Calculated properties

low-cristobalite SiO2 (101) facet terminated by single silanols at 4.9/nm², B atom (in BCl3HHfO2; bonded to 2 O, and to O of the surface) of the adsorbed product of the step B-O-H* + HfCl4 → B-O-HfCl3* + HCl (earlier: BCl3 binds at O-H and loses Cl as HCl, then H2O replaces the grafted group's Cl with OH, releasing HCl (twice)), coverage 0.61 per nm² | r2SCAN+rVV10 (remark: the product may have lower forms) | shortest bond length B-O 1.35 Å | longest bond length B-O 1.41 Å | bond length B-O (to the surface) 1.35 Å | height above the adsorbate-free surface's top heavy atom 0.7 Å